Computed values

TiPtS2Se2 [Cm] | PET-MAD-S 1.6+D3(BJ) (machine-learned potential) | polycrystalline shear modulus in the Voigt-Reuss-Hill approximation 23.79 GPa | modulus of elasticity (Hill average) 59.81 GPa | ν_VRH 0.257